DFT results

Compound & Space group & Theory & Bulk modulus K [GPa] \\
\hline
Sr3Cu2Zn2As4 & #164 & r2SCAN & 63 \\